MS0 gives Hf4RhAg (P4/mmm, No. 123) a volume of 19.1 Å³/atom.